formula  space group  case  theory  electron affinity (EA) [eV]
Mg2AsI  R3m  (11-20) surface, 4.5 Å film  PBE+D3  3.23
PbSnSeTe  R3m  (11-20) surface, 4.4 Å film  HSE06@PBE  3.40
ordered Ge0.75Si0.25(11-20) surface  R3m, no. 160  H-passivated thin film, t = 7.9 Å  r²SCAN  3.19
laurite (ruthenium disulphide)  -  (001) facet, 11.2-Å-thick slab  r²SCAN  4.06
ordered Mg0.25Cd0.25Zn0.5O(11-20) surface  P3m1, no. 156  6.7-Å-thick slab  GGA-PBE  4.43
ordered In0.75Al0.25P(11-20) surface  P3m1, no. 156  6.1-Å-thick slab  HSE06@PBE  4.09
ordered LiCl0.5I0.5(11-20) surface  R-3m, no. 166  6.0-Å-thick slab  RPBE  1.87
AlBAsSb(11-20) surface  R3m, no. 160  7.8-Å-thick slab  DFT-LDA  4.52